Computed values

According to LDA+U+SOC, a sheet of PuBr3 has an IP of 6.5 eV.

According to DFT (LDA), a freestanding sheet of Mo₂S₃Te (remark: doubtful) has an IP of 6.3 eV.

At the DFT (LDA) level, a freestanding sheet of tin zinc selenide SnZnSe₂ (remark: doubtful) shows an IP of 5.7 eV.

According to LDA+SOC, a freestanding sheet of Al₂SeS has an IP of 6.1 eV.

According to HSE06@PBE, a freestanding sheet of bismuth oxyiodide (BiOI) (+0.75% biaxial strain in its plane) has an IP of 6.9 eV.

According to DFT-PBEsol, a freestanding sheet of ScGeBiTe₄ (remark: doubtful) has an IP of 5.7 eV.

At the HSE06@PBE level, a freestanding sheet of Sn₃S₄Se₂ (+0.75% biaxial strain in its plane) shows an IP of 6.8 eV.

According to DFT-r2SCAN, a sheet of In2Si2P3Br3 (remark: doubtful) has an IP of 6.0 eV.